Crystal & System & Method & Remark & ¹⁷O QCC (C_Q) [MHz] \\
\hline
reduced-density amorphous InGaZnO$_{4}$ (ρ = 4.75 g cm⁻³) & O atom (bonded to 1 In and 2 Ga; 3.36 Å from the defect) at interstitial H (charge +1; as a hydroxyl; nearest metals Ga at 2.4 Å, In at 2.7 Å, Ga at 3.3 Å, Zn at 3.5 Å and Ga at 3.7 Å) & LAK on r²SCAN geometries & such values missed their lab check; a learned potential made the glass & 5.37 \\